[CCSD(T) embedded in RPA+] zinc-blende boron nitride, migration of the palladium interstitial, q=0 (remark: HSE06's own value at that k-point differs by 0.30 eV from that with the cell's usual sampling, so the defect's levels disperse or its state differs; It changes RPA+ by unusually much, and no larger region or basis confirmed that; this method missed its lab check): migration energy for three-dimensional diffusion = 1.99 eV
[DFT (r2SCAN)] 4H-silicon carbide (space group P6_3mc, No. 186), migration of the cobalt interstitial, q=0, unpaired electrons: 1: E_mig within the (0 0 1) plane = 1.86 eV, upper-bound migration barrier for 3D percolation = 2.54 eV
[DFT (r2SCAN)] corundum aluminium oxide (space group R-3c, No. 167), migration of the germanium interstitial, q=+4: migration barrier in all three dimensions = 3.48 eV
[DFT (r2SCAN)] silicon (Si), V_Si-mediated Ga_Si diffusion, q=-1, unpaired electrons: 2: migration barrier in all three dimensions = 1.19 eV, highest transition state energy for dopant hopping = 0.19 eV